First-principles data

| compound | space group | case | method | result |
|---|---|---|---|---|
| tetragonal ordered Fe2CoSi0.5Ge0.5 | P-4m2 | +2.25% shear strain between [001] and [100] | PBEsol | average DOS within approximately ±0.2 eV of the Fermi level 0.438 states/eV per atom; spin polarization around the Fermi energy 38.25 %; largest local spin magnetic moment μ_spin 2.640 μ_B; elastic strain energy 2.512 meV atom⁻¹; τ_shear 3.318 GPa |
| Ta2AlC MAX phase | - | - | PBEsol | average DOS within approximately ±0.2 eV of the Fermi level 0.335 states/eV per atom |